Simulation summary

Formula, System, Method, Remark, Thermochemical threshold at 0 K [eV]
gas-phase dissociative electron attachment e⁻ + Sc(allyl)3 → Sc(allyl)2⁻ + allyl, -, ωB97M-V//ωB97X-D3(BJ), not checked against measurements; a ground state's spin is unsure, 2.57
the gas-phase dissociative ionization e⁻ + RuH(iPr-amd)(CO)2 → RuH(CO)2 + iPr-amd⁺ (rearranged) + 2 e⁻, "iPr-amd: N,N'-diisopropylacetamidinato", PBE0-D3(BJ)//ωB97X-D3(BJ), not checked against measurements, 9.76
gas-phase dissociative electron attachment e⁻ + CrO2H(NMe2) → CrO2H⁻ + NMe2, -, PBE0-D3(BJ)//ωB97X-D3(BJ), not checked against measurements; the double hybrid and the other functionals disagree, 0.01
gas-phase dissociative ionization e⁻ + GaMe3(py) → GaMe2(py)⁺ + CH3 + 2 e⁻, py: pyridine, PBE0-D3(BJ)//ωB97X-D3(BJ), not checked against measurements, 7.71
gas-phase dissociative electron attachment e⁻ + Y(OH)(OEt)2 → Y(OEt)2 + OH⁻, -, B2GP-PLYP-D3(BJ)//ωB97X-D3(BJ), not checked against measurements, 3.47
gas-phase DEA channel V(NCO)4 + e⁻ → V(NCO)3⁻ + NCO, -, ωB97M-V//ωB97X-D3(BJ), not checked against measurements; far from the other functionals, -0.07
the gas-phase dissociative ionization e⁻ + Hf(SiH3)(NMe2)3 → Hf(NMe2)3 + SiH3⁺ + 2 e⁻, -, PBE0-D3(BJ)//ωB97X-D3(BJ), not checked against measurements, 11.29
gas-phase electron-impact process W(CO)4·py + e⁻ → W(CO)4⁺ + py + 2 e⁻, py: pyridine, PBE0-D3(BJ)//ωB97X-D3(BJ), not checked against measurements, 10.01
"gas-phase dissociative ionization of the BCl3–tetrahydrofuran complex to the THF radical cation, neutral BCl3 and 2 electrons", thf: tetrahydrofuran, CCSD(T)//ωB97X-D3(BJ), not checked against measurements, 10.21
gas-phase dissociative ionization e⁻ + VCl3(NMe2) → VCl2(NMe2) + Cl⁺ + 2 e⁻, -, CCSD(T)//ωB97X-D3(BJ), not checked against measurements; some of this molecule's thresholds have a large triples correction; spin-contaminated, 16.44
the gas-phase dissociative electron attachment e⁻ + Y(OH)(OiPr)2 → Y(OH)(OiPr) + OiPr⁻, -, r2SCAN-D4//ωB97X-D3(BJ), not checked against measurements, 2.92
the gas-phase dissociative ionization e⁻ + NbF5(PMe3) → NbF5⁺ + PMe3 + 2 e⁻, -, ωB97M-V//ωB97X-D3(BJ), not checked against measurements, 14.36